Calculated properties

Calculations on NbRuCu4 (space group F-43m) with r2SCAN yield a density of states within about 0.2 eV of the Fermi level of 0.563 states/eV per atom, a Drude plasma energy (mean over directions) of 3.155 eV and a resistivity times mean free path, ρλ (mean over directions) of 15.20 10⁻¹⁶ Ω m².
Calculations on Rh₃V₂ (space group Immm) (at p = 16 GPa) with HSE06 yield a density of states within about 0.2 eV of the Fermi level of 0.644 states/eV per atom.
Calculations on MoHfSi₂C₄ (space group P3m1) (+1% (0001) biaxial strain) with rev-vdW-DF2 (remark: doubtful: the average over energy may be far from the value at the Fermi level itself, and can even change the other way) yield a density of states within about 0.2 eV of the Fermi level of 0.341 states/eV per atom.
With vdW-DF-C09, we obtain for GaAgYCa (space group F4̄3m) a density of states within about 0.2 eV of the Fermi level of 0.562 states/eV per atom and a mean Fermi velocity of 5.002 10⁵ m/s.
Calculations on B2 CuPd with HSE06 yield a density of states within about 0.2 eV of the Fermi level of 0.215 states/eV per atom and a mean Fermi velocity of 9.083 10⁵ m/s.
With SOGGA, we obtain for zinc blende NiN a density of states within about 0.2 eV of the Fermi level of 0.875 states/eV per atom and a mean Fermi velocity of 4.977 10⁵ m/s.
With r2SCAN, we obtain for Zn₃Au₂Cu (space group P4/mmm) a density of states within about 0.2 eV of the Fermi level of 0.228 states/eV per atom.
With PBEsol, we obtain for CuAu₂SrGe (space group Imm2) a density of states within about 0.2 eV of the Fermi level of 0.439 states/eV per atom, a Drude plasma energy (mean over directions) of 5.121 eV and a resistivity times mean free path, ρλ (mean over directions) of 13.71 10⁻¹⁶ Ω m².
With LDA, we obtain for MoOBr₂I₂ (space group C2/m) (+1.5% biaxial strain in (001), no Poisson relaxation) a density of states within about 0.2 eV of the Fermi level of 0.250 states/eV per atom, an energy relative to the unstrained cell of 5.585 meV/atom and a mean in-plane stress, positive in tension of 2.242 GPa.
With r2SCAN, we obtain for ordered Al₀.₅Ga₀.₅ (space group P6̄m2) a density of states within about 0.2 eV of the Fermi level of 0.391 states/eV per atom.
Calculations on AlGaCu₄TiSc (space group P4/mmm) with LAK yield a density of states within about 0.2 eV of the Fermi level of 0.267 states/eV per atom.
With r2SCAN, we obtain for TiLaAs₂ (space group R3̄m) a density of states within about 0.2 eV of the Fermi level of 0.624 states/eV per atom, a mean Fermi velocity of 3.670 10⁵ m/s, a Drude plasma energy (mean over directions) of 3.563 eV, a Drude plasma energy (in the basal plane) of 3.439 eV, a Drude plasma energy (along c) of 3.798 eV and a resistivity times mean free path, ρλ (mean over directions) of 16.82 10⁻¹⁶ Ω m².
Calculations on Ir₂MoTa (space group Pmmm) with PBEsol yield a density of states within about 0.2 eV of the Fermi level of 0.768 states/eV per atom, a mean Fermi velocity of 5.276 10⁵ m/s, a shear modulus (Hill average) of 156.8 GPa, a Young's modulus (Hill average) of 404.0 GPa, a Drude plasma energy (mean over directions) of 7.387 eV and a resistivity times mean free path, ρλ (mean over directions) of 6.431 10⁻¹⁶ Ω m².
Calculations on AlY₃N (space group Pm3̄m) with r2SCAN yield a density of states within about 0.2 eV of the Fermi level of 0.397 states/eV per atom, a shear modulus (Hill average) of 72.27 GPa, a Young's modulus (Hill average) of 172.4 GPa, an elastic constant C11 of 194.2 GPa, an elastic constant C12 of 43.41 GPa and an elastic constant C44 of 70.27 GPa.
With LDA, we obtain for AuMoZr₂ (space group Fm3̄m) (+1% (001) biaxial strain) a density of states within about 0.2 eV of the Fermi level of 0.808 states/eV per atom and a mean Fermi velocity of 3.940 10⁵ m/s.
With HSEsol+SOC, we obtain for AlRh₂Ti (space group I4/mmm) a density of states within about 0.2 eV of the Fermi level of 0.230 states/eV per atom and a mean Fermi velocity of 7.129 10⁵ m/s.